* U4K3O12 (space group #166): r²SCAN+U distance between the nearest uranium and oxygen atoms 2.08 Å, distance between the nearest potassium and oxygen atoms 2.95 Å
* GaZn4Ba2 (space group #11): r²SCAN distance between the nearest zinc and gallium atoms 2.52 Å, Zn–Zn nearest-neighbor distance 2.55 Å, distance between the nearest barium and zinc atoms 3.26 Å, distance between the nearest barium and gallium atoms 3.35 Å
* AuCeFrSe3 (space group #63): r²SCAN+rVV10 distance between the nearest gold and selenium atoms 2.56 Å, distance between the nearest cerium and selenium atoms 2.87 Å, distance between the nearest francium and selenium atoms 3.66 Å
* Sr2Fe2As2N (space group C2/m): r²SCAN distance between the nearest iron and nitrogen atoms 1.84 Å, distance between the nearest iron and arsenic atoms 2.45 Å, distance between the nearest strontium and nitrogen atoms 2.73 Å
* La6Ge3SeS2 (space group #12): r²SCAN+rVV10 distance between the nearest lanthanum and germanium atoms 3.02 Å, distance between the nearest lanthanum and sulfur atoms 3.06 Å, distance between the nearest lanthanum and selenium atoms 3.10 Å
* IrSeI (space group #12): r²SCAN+rVV10 distance between the nearest iridium and selenium atoms 2.45 Å, distance between the nearest iridium and iodine atoms 2.73 Å
* KAlO2 (space group Fd-3m): r²SCAN distance between the nearest aluminum and oxygen atoms 1.73 Å, distance between the nearest potassium and oxygen atoms 3.31 Å
* PuCsH2Cl8 (space group #2): r²SCAN+rVV10 distance between the nearest hydrogen and chlorine atoms 1.30 Å, distance between the nearest plutonium and chlorine atoms 2.49 Å, distance between the nearest cesium and chlorine atoms 3.62 Å